Simulation summary

- heavily Be-doped GaAlAs2 (P-4m2) with 6.25% substitution on the Al sublattice (6.8×10²⁰ cm⁻³), ordered alloy, periodic array of neutral dopants, at the undoped r2SCAN lattice: r2SCAN meta-GGA (remark: not checked against measurements) difference in Fermi level depth in the valence band (with SOC minus without, undoped host, rigid bands, equal hole count) 0.087 eV
- monoclinic hafnium oxide, In-Cu pair (In_Hf–Cu_i), charge +1, spin 1/2, about C1 symmetry, nucleus: Hf with 7 O at 2.04 to 2.25 Å, 3.78 Å from the atom with the most spin: HSE06 hybrid DFT (remark: hardly checked against measurements for such a metal; the isotropic part lacks core polarization) ¹⁷⁷Hf HFC principal value Aii (lowest in magnitude) 2.26 MHz, hafnium-177 hyperfine interaction tensor eigenvalue with the middle absolute value 2.30 MHz, ¹⁷⁷Hf principal hyperfine coupling constant (largest in magnitude) 4.43 MHz
- layered hexagonal (held flat) AlN with Ca on 12.5% of the cation sites and Sn on 12.5% of the cation sites, stress-free, one quasi-random Al36Ca6Sn6N48 cell: r2SCAN meta-GGA (remark: not checked against measurements) cell length a 3.422 Å, lattice constant c 4.379 Å
- hafnium silicate (I41/amd), F-H pair (F_O–H_i), charge +1, spin 1/2, about C1 symmetry, nucleus: Hf with 8 O at 2.11 to 2.27 Å, 4.11 Å from the atom with the most spin: HSE06 hybrid DFT (remark: this charge is never the stable one; the isotropic part lacks core polarization) ¹⁷⁷Hf HFC principal value Aii (lowest in magnitude) 6.83 MHz, hafnium-177 hyperfine interaction tensor eigenvalue with the middle absolute value 6.85 MHz, ¹⁷⁷Hf principal hyperfine coupling constant (largest in magnitude) 9.36 MHz
- beta-Si3N4 (P63/m), Si on N's site next to Ti on Si's site, charge 0, spin 1/2, on the N site with 3 Si at a mean 1.73 Å, about Cs symmetry, nucleus: Si with 3 N at 1.78 to 1.79 Å, 2.5 Å from the atom with the most spin: PBEsol on HSE06 geometries ∫(ρ↑ − ρ↓) dV over the atom's Voronoi cell -0.014 electrons
- amorphous indium-zinc oxide (2:1 In:Zn), In atom (bonded to 6 O at 2.04 to 2.35 Å), defect-free, quenched sample 6: r²SCAN with semicore states (remark: such values missed their lab check, which had only other elements; a learned potential made the glass) QCC C_Q for In-115 -342 MHz
- zinc-blende GaP (F-43m), Li on Ga's site, net spin 1 μB at charge -1 and 0 μB at charge -2: HSE06 hybrid DFT (remark: such energies were too low in their lab check) vertical emission energy for radiative capture of an electron by the defect in charge state -1 1.60 eV, vertical optical ionization energy, hole to the valence band, initial charge state -1 0.66 eV
- CH3CH2I* → C2H5* + I* on Mo(110), 1.1 C6H5CH3 per nm² precoverage, 1.75 nm² cell: harmonic transition-state theory on optB88-vdW//rev-vdW-DF2 (remark: the same calculation in rev-vdW-DF2 missed its lab check on clean surfaces' barriers; any barrier to entering the layer is left out; further bonds break past the saddle) log10 of the reactive sticking probability at 300 °C, assuming no blocking by the layer 0.0